{"compound": "rutile titania", "system": "H_{i}, charge 0, spin 1/2, about C1 symmetry, nucleus: Ti with 6 O at 1.97 to 2.12 Å, with the most spin", "method": "PBEsol on HSE06 geometries", "remark": "hardly checked against measurements for such a metal; the orbital term is left out, and may be large", "dipolar hyperfine constant T for ⁴⁷Ti (A∥ = a_iso + 2T) [MHz]": 6.61}
{"compound": "4H-silicon carbide", "system": "Ti_{i}, 4H polytype, charge +2, spin 1, about C3v symmetry, nucleus: Ti with 6 C at 2.09 to 2.34 Å and 6 Si at 2.22 to 2.53 Å, part of the defect and with the most spin", "method": "hybrid DFT (HSE06)", "remark": "transition-metal guests' couplings missed their lab check; the orbital term is left out, and may be large", "dipolar hyperfine constant T for ⁴⁷Ti (A∥ = a_iso + 2T) [MHz]": 3.53}
{"compound": "HZO", "space_group": "Pc", "system": "Ti_{Hf}, polar orthorhombic phase, Hf and Zr in alternate (001) planes, charge +2, spin 1, about C1 symmetry, nucleus: Ti with 7 O at 1.90 to 2.21 Å, part of the defect, 2.21 Å from the atom with the most spin", "method": "r2SCAN on HSE06 geometries", "remark": "transition-metal guests' couplings missed their lab check; a lower, rearranged state exists; the orbital term is left out, and may be large; in a test radical the isotropic part was over 25% off the all-electron value", "dipolar hyperfine constant T for ⁴⁷Ti (A∥ = a_iso + 2T) [MHz]": 0.07}
{"compound": "β-silicon nitride", "system": "Ti_{Si}–H_{i} pair, charge 0, spin 1/2, about Cs symmetry, nucleus: Ti with 5 N at 1.91 to 2.54 Å and 1 H at 2.32 Å, part of the defect and with the most spin", "method": "hybrid DFT (HSE06)", "remark": "transition-metal guests' couplings missed their lab check; the orbital term is left out, and may be large", "dipolar hyperfine constant T for ⁴⁷Ti (A∥ = a_iso + 2T) [MHz]": 13.4}
{"compound": "monoclinic hafnia", "system": "Ti_{Hf}, charge -2, spin 1, about C1 symmetry, nucleus: Ti with 7 O at 2.14 to 2.34 Å, part of the defect and with the most spin", "method": "DD-PBE0 on HSE06 geometries", "remark": "transition-metal guests' couplings missed their lab check; the orbital term is left out, and may be large", "dipolar hyperfine constant T for ⁴⁷Ti (A∥ = a_iso + 2T) [MHz]": -2.96}
{"compound": "c-indium(III) oxide", "system": "Ti_{In}–O_{i} pair, charge 0, spin 1/2, on the In site with 6 O at a mean 2.19 Å, about C1 symmetry, nucleus: Ti with 7 O at 1.85 to 2.23 Å, part of the defect, 1.85 Å from the atom with the most spin", "method": "hybrid DFT (HSE06)", "remark": "transition-metal guests' couplings missed their lab check; this charge is never the stable one; the orbital term is left out, and may be large", "dipolar hyperfine constant T for ⁴⁷Ti (A∥ = a_iso + 2T) [MHz]": -0.13}
{"compound": "monoclinic ZrO2", "space_group": "P21/c", "system": "Ti on Zr's site, charge +1, spin 1/2, about C1 symmetry, nucleus: Ti with 7 O at 1.86 to 2.29 Å, part of the defect, 2.07 Å from the atom with the most spin", "method": "r2SCAN on HSE06 geometries", "remark": "transition-metal guests' couplings missed their lab check; a lower, rearranged state exists; the orbital term is left out, and may be large; in a test radical the isotropic part was over 25% off the all-electron value", "dipolar hyperfine constant T for ⁴⁷Ti (A∥ = a_iso + 2T) [MHz]": -0.25}
{"compound": "sinoite (disilicon dinitride oxide)", "system": "Ti_{Si}, charge -2, spin 1, about C1 symmetry, nucleus: Ti with 1 O at 1.91 Å and 3 N at 2.05 to 2.08 Å, part of the defect and with the most spin", "method": "hybrid DFT (HSE06)", "remark": "transition-metal guests' couplings missed their lab check; this charge is never the stable one; the ground state is unsure; the orbital term is left out, and may be large", "dipolar hyperfine constant T for ⁴⁷Ti (A∥ = a_iso + 2T) [MHz]": 5.78}